First-principles data

PBEsol run on Fe5Ga in C2/m finished: vL (polycrystal) = 6.041 km s⁻¹, transverse elastic wave velocity in the polycrystal = 3.204 km s⁻¹, Debye temperature from elastic constants = 474.5 K
PBEsol run on La4Ir4ZnPd3 in P2/m finished: vL (polycrystal) = 4.095 km s⁻¹, transverse elastic wave velocity in the polycrystal = 1.933 km s⁻¹, Debye temperature from elastic constants = 243.9 K
AM05 run on cubic Ba4O3 in P-43m finished: vL (polycrystal) = 3.437 km s⁻¹, transverse elastic wave velocity in the polycrystal = 1.550 km s⁻¹, Debye temperature from elastic constants = 166.3 K
SevenNet-l3i5 (machine-learned potential) run on cubic PtSe in Fm-3m finished: vL (polycrystal) = 3.852 km s⁻¹, transverse elastic wave velocity in the polycrystal = 1.639 km s⁻¹, Debye temperature from elastic constants = 207.9 K
PET-OMat-S (machine-learned potential) run on cubic AgBiMg in F-43m finished: vL (polycrystal) = 3.075 km s⁻¹, transverse elastic wave velocity in the polycrystal = 1.423 km s⁻¹, Debye temperature from elastic constants = 162.2 K
PBEsol run on monoclinic N4NbO2TaY2 in Pm finished: vL (polycrystal) = 6.216 km s⁻¹, transverse elastic wave velocity in the polycrystal = 3.126 km s⁻¹, Debye temperature from elastic constants = 446.0 K
LDA run on cubic CoNbPb in F-43m finished: vL (polycrystal) = 4.800 km s⁻¹, transverse elastic wave velocity in the polycrystal = 2.484 km s⁻¹, Debye temperature from elastic constants = 318.7 K
PBEsol run on orthorhombic BiLa2SbY2 in Imma finished: vL (polycrystal) = 3.754 km s⁻¹, transverse elastic wave velocity in the polycrystal = 2.086 km s⁻¹, Debye temperature from elastic constants = 220.8 K
PBEsol run on orthorhombic Ge4Mo2V3Zr in Amm2 finished: vL (polycrystal) = 6.154 km s⁻¹, transverse elastic wave velocity in the polycrystal = 3.367 km s⁻¹, Debye temperature from elastic constants = 453.2 K
PBEsol run on triclinic As3BeMgPSi2 in P1 finished: vL (polycrystal) = 6.042 km s⁻¹, transverse elastic wave velocity in the polycrystal = 3.377 km s⁻¹, Debye temperature from elastic constants = 409.5 K
r²SCAN run on monoclinic MnPtRh3 in P21/m (remark: not the ground state) finished: vL (polycrystal) = 5.303 km s⁻¹, transverse elastic wave velocity in the polycrystal = 2.907 km s⁻¹, Debye temperature from elastic constants = 399.2 K
PBEsol run on rhombohedral AsCdCs2K2P in R3m finished: vL (polycrystal) = 2.677 km s⁻¹, transverse elastic wave velocity in the polycrystal = 1.388 km s⁻¹, Debye temperature from elastic constants = 134.4 K
rVV10 run on Na3SeH in Pm-3m finished: vL (polycrystal) = 4.630 km s⁻¹, transverse elastic wave velocity in the polycrystal = 2.834 km s⁻¹, Debye temperature from elastic constants = 352.0 K
PBEsol run on tetragonal AgCuHgS4Si in I-4 finished: vL (polycrystal) = 4.431 km s⁻¹, transverse elastic wave velocity in the polycrystal = 2.050 km s⁻¹, Debye temperature from elastic constants = 252.5 K
PBEsol run on monoclinic Co5Ir in Cm finished: vL (polycrystal) = 5.936 km s⁻¹, transverse elastic wave velocity in the polycrystal = 3.269 km s⁻¹, Debye temperature from elastic constants = 485.9 K
PBEsol run on monoclinic GaIn5P6 in C2 finished: vL (polycrystal) = 4.963 km s⁻¹, transverse elastic wave velocity in the polycrystal = 2.722 km s⁻¹, Debye temperature from elastic constants = 311.4 K
MACE-MPA-0 (machine-learned potential) run on antiperovskite OSnSr3 finished: vL (polycrystal) = 4.461 km s⁻¹, transverse elastic wave velocity in the polycrystal = 2.770 km s⁻¹, Debye temperature from elastic constants = 301.3 K
PBEsol run on La3YZn3Ga in R3m finished: vL (polycrystal) = 3.789 km s⁻¹, transverse elastic wave velocity in the polycrystal = 2.091 km s⁻¹, Debye temperature from elastic constants = 239.3 K
SevenNet-0 (machine-learned potential) run on monoclinic As5GaIn5P in Cm finished: vL (polycrystal) = 3.745 km s⁻¹, transverse elastic wave velocity in the polycrystal = 1.957 km s⁻¹, Debye temperature from elastic constants = 214.8 K
PBEsol run on tetragonal HfMn2Ta in P4/mmm finished: vL (polycrystal) = 4.982 km s⁻¹, transverse elastic wave velocity in the polycrystal = 2.604 km s⁻¹, Debye temperature from elastic constants = 355.9 K
r²SCAN run on monoclinic Li3PSe2Te2 in Pc finished: vL (polycrystal) = 3.119 km s⁻¹, transverse elastic wave velocity in the polycrystal = 1.553 km s⁻¹, Debye temperature from elastic constants = 174.0 K
r²SCAN run on orthorhombic BeS2Te2Zn3 in Cmm2 finished: vL (polycrystal) = 4.745 km s⁻¹, transverse elastic wave velocity in the polycrystal = 2.638 km s⁻¹, Debye temperature from elastic constants = 311.1 K
PBEsol run on monoclinic BaMg3O6Sr2 in C2 finished: vL (polycrystal) = 5.731 km s⁻¹, transverse elastic wave velocity in the polycrystal = 3.008 km s⁻¹, Debye temperature from elastic constants = 400.2 K
PET-OMat-S (machine-learned potential) run on cubic CaGaScZn in F-43m finished: vL (polycrystal) = 4.700 km s⁻¹, transverse elastic wave velocity in the polycrystal = 2.717 km s⁻¹, Debye temperature from elastic constants = 322.9 K